Simulation summary

formula, symmetry, system, functional, remark, result
Au6CuIn2(001) surface, P4_2/mnm, 8.0 Å thin film, GGA-PBEsol, -, electronic density of states near the Fermi level (within about 0.2 eV) 0.405 states/eV per atom
BaSr2Pd, Cmcm, -, r2SCAN+SOC, -, electronic density of states near the Fermi level (within about 0.2 eV) 0.578 states/eV per atom
Y3Rh2Au3, -, "(10-10)-oriented film, ca. 12 Å thick, in the ordered crystal's own setting", GGA-PBEsol, -, electronic density of states near the Fermi level (within about 0.2 eV) 0.438 states/eV per atom
Ba6Au2Al, Fmmm, "(100) surface, 8.5 Å film", r²SCAN, -, electronic density of states near the Fermi level (within about 0.2 eV) 0.948 states/eV per atom
CaY2Cu6, P6/mmm, "(10-10) surface, 12.5 Å film", GGA-PBEsol, doubtful, electronic density of states near the Fermi level (within about 0.2 eV) 0.647 states/eV per atom
MgScPt, -, "(001)-oriented film, ~8 Å thick, indexed on the ordered crystal's axes, outermost Sc replaced by Ti", r²SCAN, -, electronic density of states near the Fermi level (within about 0.2 eV) 0.840 states/eV per atom
Ti3Mo2Pt(010) surface, Cmmm, 6.6 Å thin film, GGA-PBEsol, -, electronic density of states near the Fermi level (within about 0.2 eV) 1.168 states/eV per atom
Fe3Al(100) surface, I4/mmm, 6.0 Å thin film, HSE, "doubtful: the run may have ended in a false, metastable or unconverged electronic or spin state", electronic density of states near the Fermi level (within about 0.2 eV) 0.276 states/eV per atom; spin polarisation near the Fermi level -15.68 %
YZn3, Pnma, "(001) surface, 14.9 Å film", r²SCAN, -, electronic density of states near the Fermi level (within about 0.2 eV) 0.563 states/eV per atom
Y5AuSe4(100) surface, I4/m, 13.6 Å thin film, HSE, -, electronic density of states near the Fermi level (within about 0.2 eV) 0.424 states/eV per atom
Ir2Rh(101) surface, P4/mmm, 10.5 Å thin film, GGA-PBEsol, -, electronic density of states near the Fermi level (within about 0.2 eV) 1.173 states/eV per atom
Pt3Ag2, R-3m, -, vdW-DF-C09, -, electronic density of states near the Fermi level (within about 0.2 eV) 0.848 states/eV per atom
Sc3PdAl3Si2(10-10) surface, P-62m, 22.8 Å thin film, r2SCAN+D3(BJ), -, electronic density of states near the Fermi level (within about 0.2 eV) 0.339 states/eV per atom
Mn5Co6Si(001) surface, Immm, 11.9 Å thin film, r²SCAN, -, electronic density of states near the Fermi level (within about 0.2 eV) 0.662 states/eV per atom; spin polarisation near the Fermi level 38.03 %; largest local spin magnetic moment μ_spin 3.703 μB
MgHfZn, -, "(100) film, about 8 Å thick, with Cd for the outermost Mg", GGA-PBEsol, -, electronic density of states near the Fermi level (within about 0.2 eV) 0.687 states/eV per atom
Sr2Pt2Sn, C2/c, -, HSE, -, electronic density of states near the Fermi level (within about 0.2 eV) 0.420 states/eV per atom